Computed values

## unsupported 8-cation-layer Hf0.5Zr0.5O2 (011) slab cleaved from the monoclinic P21/c phase, Hf and Zr in alternate planes, with 1 HF taken up on each face per 38 Å² cell
r2SCAN+rVV10 results
remark: not checked against measurements; sensitive to the arrangement of H
layer-averaged bond length for cation layer 1 (layer 1 at the face with the higher vacuum level): 2.083 Å
layer-averaged bond length for cation layer 2 (layer 1 at the face with the higher vacuum level): 2.133 Å
layer-averaged bond length for cation layer 3 (layer 1 at the face with the higher vacuum level): 2.132 Å
layer-averaged bond length for cation layer 4 (layer 1 at the face with the higher vacuum level): 2.132 Å
layer-averaged bond length for cation layer 5 (layer 1 at the face with the higher vacuum level): 2.132 Å
layer-averaged bond length for cation layer 6 (layer 1 at the face with the higher vacuum level): 2.131 Å

## unsupported (01-11)-oriented slab of 6 cation layers from the P-3m1 hexagonal polymorph of La2O3, indexed on a 3.9 × 3.9 × 6.1 Å cell, 2×1 cell, with 2 × (O added as a peroxide) on each face per 55 Å² cell
r2SCAN+rVV10 results
remark: not checked against measurements
average bond length in cation layer 1 from the surface (averaged over both surfaces): 2.425 Å
average bond length in cation layer 2 from the surface (averaged over both surfaces): 2.446 Å
average bond length in cation layer 3 from the surface (averaged over both surfaces): 2.452 Å